Computed values

| compound | case | functional | remark | result |
|---|---|---|---|---|
| Pd_6/NiAl(110) (clean surface) | lowest-lying isomer found, unreacted with the support | r2SCAN+rVV10 | this method missed its lab check; a larger cell may hold a lower, longer shape; this method wrongly makes the bulk metal magnetic | excess energy per atom relative to the bulk metal 0.02 eV |
| otherwise clean (110)-oriented InP surface | reaction Al(CH3)2* → AlCH3* + CH3(g) (desorption of a radical) at a surface P atom, 1.47 nm² simulation cell | RPBE//r2SCAN+rVV10 | not checked against measurements | desorption energy, ΔE$_{des}$ 2.25 eV |
| interstitial O near the interface of amorphous Al2O3 on amorphous InGa3Zn2O8 | 0.8 Å into the amorphous InGa3Zn2O8 from interface 1, bonded to 1 O + 1 Zn at charge +1, bonded to 1 Al + 1 Ga + 1 Zn at charge -2, Fermi level at the VBM of amorphous InGa3Zn2O8, against O2 molecules | HISS | one site in one model; not checked against measurements | formation energy, charge state +1 -1.32 eV; formation energy, charge state 0 1.02 eV |
| aqueous Si-N scission of Si(NH$_2$)(OH)$_2$-NHSiH$_3$ (SiN cluster model) by 2 HF | 1 M pre-complexed etchant, +3 explicit H2O, associative route | PBE0-D3(BJ)/SMD//B3LYP-D4 | this method missed its lab check; no saddle was found, so a constrained structure stands in for it | Gibbs free energy of TS3 (Si-N bond cleavage) relative to the separated reactants at 25 °C -23.9 kJ mol⁻¹ |